At the r²SCAN+rVV10 level, the etch step (*O)Si(OH)3 + H2O(g) → *OH + Si(OH)4(g) (H2O breaking the last Si-O back bond, with a neighbouring group of the surface as the proton's relay; once the site has reacted with 2 H2O) on α-cristobalite SiO2(101) with 4.9 single silanols per nm² (1.63 nm² cell) (remark: not checked against measurements) shows an adsorption energy before reaction (negative if bound) of -0.75 eV, a reaction energy (from the separated reactants to the separated products) of 0.80 eV, a reaction energy (from the separated reactants to the separated products, at the best site found) of 0.68 eV, a reaction energy (from the separated reactants to the adsorbed products, before desorption) of -0.46 eV and a desorption energy of the gaseous product of 1.26 eV. At the HSE06-D3(BJ)//r²SCAN+rVV10 with a ωB97M-V cluster correction level, the etch step (*Si)GeHCl2 + H2O(g) → *SiH + GeHCl2(OH)(g) (H2O breaking the last Ge-Si back bond) on Si(111), with one H on each top Si atom (1.15 nm² cell) (remark: not checked against measurements) shows an adsorption energy before reaction (negative if bound) of -0.23 eV, a reaction energy (from the separated reactants to the separated products) of 0.39 eV, a reaction energy (from the separated reactants to the adsorbed products, before desorption) of 0.08 eV and a desorption energy of the gaseous product of 0.31 eV.